{"formula": "zinc(0001)/lanthanum aluminate (10−10)", "xc": "r²SCAN+rVV10", "spacing [Å]": 2.44}
{"formula": "gold(111)/strontium fluoride (110)", "xc": "r²SCAN+rVV10", "spacing [Å]": 2.87}
{"formula": "cubic silicon(110) deposited on orthorhombic AlGaN2(100) [wurtzite (11-20)]", "xc": "r²SCAN+rVV10 with HSE06 band edges", "valence offset (film less substrate) [eV]": 2.17, "conduction offset (film less substrate) [eV]": -1.10}
{"formula": "cubic indium phosphide (100) deposited on tetragonal cadmium germanium arsenide (100), fit 3", "xc": "r²SCAN+rVV10", "remark": "not checked against measurements", "valence offset (film less substrate) [eV]": -0.43, "conduction offset (film less substrate) [eV]": 0.50}
{"formula": "substitutional C on the As site at the Au(001)/GaAs(001) interface", "case": "incorporated dose: 1.56x10^14 at/cm2", "xc": "r2SCAN", "remark": "an idealized interface; this method failed its lab check on Si and Ge", "segregation energy (from the interior of GaAs) [eV]": -0.51, "shift of the electron barrier (doped less clean) [eV]": 0.12}
{"formula": "antimony(0001)/yttrium fluoride (111)", "xc": "r²SCAN+rVV10", "remark": "this method failed a lab check: a work of adhesion's change between two substrates", "work of separation [J/m²]": 0.27, "work of adhesion (at most twice the metal's surface energy) [J/m²]": 0.27, "contact angle [degrees]": 95}
{"formula": "tetragonal Sr3Ti2O7(001) contacted by orthorhombic Pd3S(001)", "xc": "r²SCAN+rVV10 with HSE06 band edges", "remark": "this method failed a lab check: a barrier's change between two metals on one substrate", "electron barrier [eV]": 1.38, "hole barrier [eV]": 2.08}
{"formula": "Fm-3m CdO(100) on Pmc21 InGaN2(010) [wurtzite (10-10)]", "xc": "r²SCAN+rVV10 with HSE06 band edges", "valence offset (film less substrate) [eV]": -0.99, "conduction offset (film less substrate) [eV]": -1.70}
{"formula": "HfTa gate electrode on a-ZrO2", "xc": "r2SCAN", "remark": "a learned potential made the glass", "work function of the parted electrode [eV]": 3.665, "unrelaxed work of separation [J/m²]": 4.203}
{"formula": "tantalum disulfide/zinc oxide (0001) contact", "xc": "r2SCAN", "interface energy [J/m²]": -0.53}
{"formula": "Pt3Ga/gallium antimonide (110) contact", "xc": "r2SCAN", "interface energy [J/m²]": -0.39}
{"formula": "tetragonal trinickel phosphide (110) on top of monoclinic bismuth diselenide (100)", "xc": "r²SCAN+rVV10", "shortest distance across [Å]": 2.32}
{"formula": "lanthanum disilicide/3C-SiC(110) contact", "xc": "r²SCAN with HSE06 band edges", "remark": "this method failed its lab check", "electron barrier [eV]": 0.37, "hole barrier [eV]": 1.85}
{"formula": "YPt3/N-terminated diamond(100) contact", "xc": "r2SCAN", "interface energy [J/m²]": 2.85}
{"formula": "gadolinium disilicide/silicon(100) contact, with Ge segregation", "xc": "r2SCAN", "interface energy [J/m²]": 0.71}
{"formula": "amorphous Ga0.7Ba0.3O1.35 on GaN", "xc": "r²SCAN with hybrid band edges", "remark": "a learned potential made the glass", "hole barrier [eV]": 0.969}
{"formula": "rhombohedral lithium cobalt oxide (10-14) on top of tetragonal tin(IV) fluoride (001)", "xc": "r²SCAN+rVV10", "work of separation [J/m²]": 0.58, "shortest distance across [Å]": 1.90, "interface dipole [eV]": -2.45}
{"formula": "Fm-3m Co(111) on Im-3m Mo(111)", "xc": "r²SCAN+rVV10", "work of separation [J/m²]": 4.14, "shortest distance across [Å]": 2.42, "contact potential [eV]": 0.99}
{"formula": "Pt substituting for Co at the sevenfold-coordinated CoSi2(001)/Si(001) interface", "case": "incorporated dose: 0.84x10^14 at/cm2", "xc": "r2SCAN", "remark": "an idealized interface; this method failed its lab check", "shift of the electron barrier (doped less clean) [eV]": -0.03}
{"formula": "crystalline HfNbC2 gate electrode on a-HfO2, with 4.5 O/nm² at the interface", "xc": "r2SCAN", "remark": "a learned potential made the glass", "work function of the parted electrode [eV]": 5.049}
{"formula": "tetragonal zinc diphosphide (001) deposited on hexagonal boron nitride (0001)", "xc": "r²SCAN+rVV10 with HSE06 band edges", "valence offset (film less substrate) [eV]": 1.57, "conduction offset (film less substrate) [eV]": -1.83}
{"formula": "tetragonal zinc silicon arsenide (101) deposited on tetragonal zinc tin phosphide (101), fit 2", "xc": "HSE06", "remark": "not checked against measurements", "valence offset (film less substrate) [eV]": 0.20, "conduction offset (film less substrate) [eV]": 0.17}
{"formula": "SrVO3/zinc oxide (0001) contact", "xc": "r2SCAN", "interface energy [J/m²]": 0.67}
{"formula": "ScAg/gallium nitride (000-1) contact", "xc": "r²SCAN with HSE06 band edges", "remark": "this method failed its lab check", "electron barrier [eV]": 0.65, "hole barrier [eV]": 2.50}